Q: What does r2SCAN+rVV10 give for a vacuum-separated HfO₂ (110) slab containing 6 cation layers and constructed from the monoclinic structure (space group P21/c) (pristine surface) (remark: not checked against measurements)?
A: The vertical distance from cation layer 1 to cation layer 2, counted from the surface and averaged over the upper and lower faces is 1.243 Å, the vertical distance from cation layer 2 to cation layer 3, counted from the surface and averaged over the upper and lower faces is 2.280 Å and the vertical distance from cation layer 3 to cation layer 4, counted from the surface and averaged over the upper and lower faces is 1.375 Å.

Q: What does r2SCAN+rVV10 give for a free-standing (001) slab of tetragonal (P42/nmc) ZrO₂ with 8 cation layers (indexed with a = 3.6 Å, b = 3.6 Å, c = 5.2 Å, 2 × (O → 2 F) per 26 Å² surface cell on each side) (remark: not checked against measurements; the film left that phase as it relaxed, and what it became depends on the search)?
A: The vertical distance from cation layer 1 to cation layer 2, counted from the surface and averaged over the upper and lower faces is 2.571 Å, the vertical distance from cation layer 2 to cation layer 3, counted from the surface and averaged over the upper and lower faces is 2.547 Å, the vertical distance from cation layer 3 to cation layer 4, counted from the surface and averaged over the upper and lower faces is 2.550 Å and the vertical distance from cation layer 4 to cation layer 5, counted from the surface and averaged over the upper and lower faces is 2.550 Å.